First-principles data

- BaAg2TiS4 in I222, (100) surface: r2SCAN+rVV10 ionisation energy 5.6 eV